trigonal C6 Si5 Sn1 (P3m1), Al_Sn defect, sublattice concentration 1/4
functional: DFT-PBEsol
lattice constant a: 3.135 Å
lattice constant c: 15.55 Å
mean distance from the doped site to its 4 nearest neighbours: 1.967 Å
change in volume per atom: -1.603 %

(0001) ilmenite-type ZnTiO3 surface, 9.2 Å thick
functional: HSEsol
calculated band gap: 4.9 eV
experiment: bulk ZnTiO3 (R-3): band gap 3.06 eV

Mg1 O1, neutral V_O defect, 32-site supercell
functional: DFT-PBEsol
calculated widest gap near the Fermi level: 3.057 eV
calculated gap between filled and empty levels: 3.057 eV
experiment: undoped Mg1 O1 (Fm-3m): band gap 7.8 eV (direct)

Ag2 Cd1 Li1, (110) surface slab, ~9 Å thick, outermost Cd replaced by Pb
functional: DFT-PBE
work function: 3.8 eV

monoclinic ordered GeS0.5Se0.5 (Cm)
functional: DFT-PBEsol
lattice constant a: 6.794 Å
lattice constant b: 3.840 Å
lattice constant c: 6.638 Å

delafossite CuInO2 (R-3m), (10-10) surface, 4.8 Å film
functional: DFT-PBE
mean distance to the nearest neighbour: 1.883 Å
distance between the film's outermost nuclei: 4.335 Å
shortest distance between two atoms: 1.720 Å

alpha-WSi2, As_Si defect, doped with 25% arsenic
functional: MS2
density of states within about 0.4 eV of the Fermi level: 0.267 states/eV per atom

InGaS2, sheet
functional: DFT-HSE06
remark: doubtful
ionization potential: 7.1 eV

Ga6 S1 Se3 Te2, 2D sheet
functional: DFT-PBE
remark: doubtful
ionization potential: 5.5 eV

rutile MnF2 (P42/mnm), S_F defect, sublattice concentration 1/16
functional: RPBE
remark: doubtful
net spin moment of the cell: 0.333 μB
largest spin moment on one atom: 4.620 μB

orthorhombic ordered In0.5Al0.5P0.5As0.5 (Pmn21)
functional: GFN1-xTB (tight binding)
volume: 24 Å³/atom

cubic ordered Si0.5Sn0.125Ge0.375 (Pm-3m)
functional: DFT-PBEsol
density of states within about 0.4 eV of the Fermi level: 0.557 states/eV per atom

hexagonal Sc1 Zn3 (P63/mmc), Hf_Sc defect, doped with 25% hafnium
functional: DFT-PBE
density of states within about 0.4 eV of the Fermi level: 0.446 states/eV per atom

(001) monoclinic Hf1 Nb1 O4 surface (P21/c), 8.0 Å thick
functional: DFT-PBE
surface energy: 1.3 J/m2

O6 Pb2 Sn3 Sr1, 2D sheet
functional: BLYP
remark: doubtful
calculated band gap: 2.3 eV

monoclinic S3 Sb2 (C2/m), 2D sheet, 1-layer
functional: HSE06@PBE
electron affinity: 4.6 eV

PtAgCu3 (R3m), (11-20) surface, 8.2 Å film
functional: AM05
work function: 4.2 eV

monoclinic S6 Ta1 Y1 (Pm)
functional: DFT-r2SCAN
remark: doubtful: it includes the strain energy of another functional's geometry
formation energy: -1.2 eV/atom

β-Sn3N4, Ge_N defect (site 1 of 2), sublattice concentration 1/16
functional: DFT-PBEsol
lattice constant a: 9.039 Å
lattice constant c: 3.433 Å
mean distance from the doped site to its 3 nearest neighbours: 2.386 Å
change in volume per atom: 4.729 %

(100) monoclinic InGaO3 surface, 12.9 Å thick
functional: DFT-PBE
electron affinity: 5.1 eV

trigonal Cd1 S2 Se1 Zn2 (P3m1), Au_Zn defect (next to 3 S and 1 Se), sublattice concentration 1/8
functional: DFT-PBEsol
remark: doubtful
net spin moment of the cell: 0.441 μB
largest spin moment on one atom: 0.091 μB

In6Sb2AsP3 (P31m)
functional: DFT-PBE
density: 5.055 g/cm³
mean distance to the nearest neighbour: 2.645 Å
lattice constant a: 7.597 Å
lattice constant c: 7.231 Å
mean distance from As to its 4 nearest neighbours: 2.651 Å
mean distance from Sb to its 4 nearest neighbours: 2.815 Å

Ba2CuO2Te (P4/mmm), neutral O vacancy, 24-atom cell
functional: DFT-PBE
mean outward shift of the defect site's first shell of neighbours: 0.033 Å
largest shift of a host atom: 0.215 Å

monoclinic ordered In0.5Ga0.5N (C2/m)
functional: GFN1-xTB (tight binding)
bulk modulus: 120 GPa